Relaxed structures from a DFT study of these cases:
- interstitial B in Fe (Im-3m); ferromagnetic
- a neutral Fe vacancy in Fe (Im-3m); ferromagnetic
- B trapped at a vacancy in Fe (Im-3m); ferromagnetic
- B migration by the interstitial mechanism in Fe (Im-3m); ferromagnetic

They can include metastable forms, forms that only their symmetry keeps from distorting, and reference structures, such as a clean host or a free molecule. Many lattices were held, and may come from another functional. Learned potentials proposed many of the starting structures, and made any amorphous part.

A supercell (1 B and 108 Fe atoms, net moment 244.6 μB), relaxed in RPBE:
109
Lattice="-8.5853 0 -8.5853 8.5853 -8.5853 0 -8.5853 -8.5853 0" pbc="T T T"
Fe -11.45 -11.451 -8.577
Fe -8.585 -11.458 -8.577
Fe -5.72 -11.451 -8.577
Fe -11.455 -8.585 -8.577
Fe -8.585 -8.585 -8.569
Fe -5.714 -8.585 -8.577
Fe -11.45 -5.719 -8.577
Fe -8.585 -5.712 -8.577
Fe -5.72 -5.719 -8.577
Fe -7.152 -15.74 -7.154
Fe -10.011 -12.892 -7.154
Fe -7.158 -12.892 -7.154
Fe -4.292 -12.877 -7.154
Fe -12.89 -10.012 -7.154
Fe -10.018 -10.02 -7.154
Fe -7.151 -10.02 -7.154
Fe -4.279 -10.012 -7.154
Fe -1.431 -10.015 -7.154
B 0.001 -8.585 -7.153
Fe -12.89 -7.158 -7.154
Fe -4.279 -7.158 -7.154
Fe -1.431 -7.155 -7.154
Fe -10.018 -7.15 -7.154
Fe -7.151 -7.15 -7.154
Fe -10.011 -4.278 -7.154
Fe -7.158 -4.278 -7.154
Fe -4.292 -4.292 -7.154
Fe -7.152 -1.43 -7.154
Fe -5.723 -14.309 -5.718
Fe -8.585 -11.458 -5.731
Fe -5.72 -11.451 -5.731
Fe -2.861 -11.446 -5.718
Fe 0.001 -11.432 -5.699
Fe -11.455 -8.585 -5.731
Fe -8.585 -8.585 -5.739
Fe -5.714 -8.585 -5.731
Fe -2.85 -8.585 -5.699
Fe 2.851 -8.585 -5.7
Fe -11.45 -5.719 -5.731
Fe -8.585 -5.712 -5.731
Fe -5.719 -5.719 -5.731
Fe -2.861 -5.724 -5.718
Fe 0.001 -5.738 -5.699
Fe -5.723 -2.86 -5.718
Fe -2.865 -2.866 -5.731
Fe 0.001 -8.585 -5.323
Fe -4.294 -15.735 -4.292
Fe -7.15 -12.88 -4.292
Fe -4.292 -12.878 -4.298
Fe -1.434 -12.875 -4.292
Fe -10.024 -10.025 -4.318
Fe -7.145 -10.025 -4.318
Fe -4.29 -10.02 -4.292
Fe -10.024 -7.145 -4.318
Fe -7.145 -7.145 -4.318
Fe -4.29 -7.15 -4.292
Fe -7.15 -4.29 -4.292
Fe -4.292 -4.292 -4.298
Fe -1.434 -4.295 -4.292
Fe -4.294 -1.435 -4.292
Fe -1.464 -10.049 -4.219
Fe 1.466 -10.049 -4.22
Fe -1.464 -7.121 -4.219
Fe 1.466 -7.121 -4.22
Fe -2.873 -14.297 -2.878
Fe -8.585 -11.456 -2.888
Fe -5.711 -11.458 -2.878
Fe -11.456 -8.585 -2.887
Fe -8.585 -8.585 -2.947
Fe -5.713 -8.585 -2.887
Fe -8.585 -5.713 -2.888
Fe -5.711 -5.712 -2.878
Fe -2.873 -2.873 -2.878
Fe -5.711 -14.297 -2.845
Fe -2.873 -11.459 -2.845
Fe 0 -11.456 -2.835
Fe -2.87 -8.585 -2.835
Fe 0.001 -8.585 -2.775
Fe 2.872 -8.585 -2.835
Fe -2.873 -5.712 -2.845
Fe 0.001 -5.714 -2.835
Fe -5.711 -2.873 -2.845
Fe -1.464 -15.706 -1.503
Fe -7.12 -10.049 -1.503
Fe -7.12 -7.121 -1.503
Fe -1.464 -1.464 -1.503
Fe -4.292 -12.878 -1.425
Fe -1.435 -12.88 -1.431
Fe 1.436 -12.88 -1.431
Fe -4.294 -10.021 -1.431
Fe -1.439 -10.025 -1.404
Fe 1.44 -10.025 -1.404
Fe 4.295 -10.02 -1.431
Fe -4.294 -7.15 -1.431
Fe -1.439 -7.145 -1.404
Fe 1.44 -7.145 -1.404
Fe 4.295 -7.15 -1.431
Fe -4.292 -4.292 -1.425
Fe -1.435 -4.29 -1.431
Fe 1.436 -4.29 -1.431
Fe -8.585 -8.585 -0.399
Fe -2.86 -14.31 -0.005
Fe 0.001 -14.323 -0.024
Fe -5.724 -11.446 -0.005
Fe -5.734 -8.585 -0.023
Fe 5.735 -8.585 -0.023
Fe -5.724 -5.724 -0.005
Fe -2.86 -2.86 -0.005
Fe 0.001 -2.847 -0.024

A supercell (1 B and 107 Fe atoms, net moment 244.8 μB), relaxed in RPBE:
108
Lattice="-8.5853 0 -8.5853 8.5853 -8.5853 0 -8.5853 -8.5853 0" pbc="T T T"
Fe -14.31 -8.587 -8.584
B -8.594 -0.015 -8.583
Fe -7.202 -15.79 -7.205
Fe -10.014 -12.885 -7.156
Fe -7.156 -12.885 -7.156
Fe -4.293 -12.879 -7.155
Fe -12.883 -10.014 -7.156
Fe -10.016 -10.017 -7.153
Fe -7.155 -10.017 -7.153
Fe -4.288 -10.015 -7.156
Fe -1.383 -9.965 -7.205
Fe -12.884 -7.157 -7.156
Fe -10.016 -7.155 -7.153
Fe -7.155 -7.154 -7.154
Fe -4.287 -7.157 -7.156
Fe -1.382 -7.205 -7.205
Fe -10.014 -4.286 -7.156
Fe -7.157 -4.286 -7.156
Fe -4.293 -4.293 -7.155
Fe -7.202 -1.381 -7.204
Fe -5.732 -14.318 -5.732
Fe -8.585 -11.449 -5.722
Fe -5.724 -11.447 -5.723
Fe -2.853 -11.438 -5.732
Fe -11.448 -8.586 -5.722
Fe -8.585 -8.586 -5.719
Fe -5.723 -8.586 -5.722
Fe -2.85 -8.586 -5.736
Fe 0 -8.586 -5.73
Fe -11.447 -5.724 -5.723
Fe -8.585 -5.723 -5.721
Fe -5.724 -5.724 -5.723
Fe -2.853 -5.733 -5.732
Fe 0 -5.737 -5.736
Fe -5.733 -2.853 -5.733
Fe -2.862 -2.862 -5.723
Fe -8.586 -2.849 -5.736
Fe -5.736 -0.001 -5.736
Fe -4.292 -15.742 -4.292
Fe -7.156 -12.878 -4.292
Fe -4.293 -12.878 -4.292
Fe -1.43 -12.879 -4.292
Fe -10.015 -10.015 -4.285
Fe -7.157 -10.015 -4.285
Fe -4.293 -10.016 -4.292
Fe -1.429 -10.015 -4.299
Fe 1.429 -10.014 -4.3
Fe -10.014 -7.158 -4.285
Fe -7.156 -7.157 -4.285
Fe -4.293 -7.156 -4.292
Fe -1.429 -7.157 -4.3
Fe 1.429 -7.157 -4.3
Fe -7.156 -4.293 -4.292
Fe -4.293 -4.294 -4.292
Fe -1.429 -4.293 -4.292
Fe -4.293 -1.43 -4.292
Fe -2.852 -14.318 -2.852
Fe -5.732 -11.439 -2.852
Fe -2.861 -11.448 -2.861
Fe 0 -11.449 -2.862
Fe -8.587 -8.587 -2.855
Fe -2.862 -8.586 -2.862
Fe 0 -8.586 -2.865
Fe 2.862 -8.586 -2.862
Fe -5.732 -5.733 -2.852
Fe -2.861 -5.724 -2.862
Fe 0 -5.723 -2.862
Fe 2.862 -5.724 -2.861
Fe -5.724 -2.862 -2.862
Fe -2.853 -2.854 -2.852
Fe -5.735 -8.586 -2.849
Fe -8.585 -5.738 -2.848
Fe 0.001 -2.849 -2.848
Fe -2.85 0 -2.848
Fe -1.382 -15.79 -1.381
Fe -4.292 -12.878 -1.429
Fe -1.428 -12.885 -1.428
Fe 1.429 -12.885 -1.428
Fe -7.201 -9.967 -1.381
Fe -4.298 -10.015 -1.429
Fe -1.431 -10.017 -1.43
Fe 1.431 -10.017 -1.431
Fe 4.298 -10.015 -1.429
Fe -7.203 -7.206 -1.379
Fe -4.298 -7.157 -1.428
Fe -1.431 -7.154 -1.431
Fe 1.431 -7.154 -1.431
Fe 4.299 -7.157 -1.428
Fe -4.293 -4.294 -1.429
Fe -1.428 -4.286 -1.428
Fe 1.429 -4.286 -1.428
Fe -1.385 -1.383 -1.382
Fe 0 -14.314 0
Fe 0 -11.451 0
Fe -2.862 -11.449 0.001
Fe 2.862 -11.448 0.001
Fe -2.864 -8.586 0.001
Fe 0 -8.586 0.001
Fe 2.863 -8.586 0.001
Fe 5.726 -8.586 0
Fe -5.736 -5.737 0
Fe -2.862 -5.723 0
Fe 0 -5.72 0.001
Fe 2.862 -5.723 0
Fe 5.736 -5.737 0
Fe -2.85 -2.85 0.001
Fe 0 -2.854 0
Fe 2.85 -2.85 0
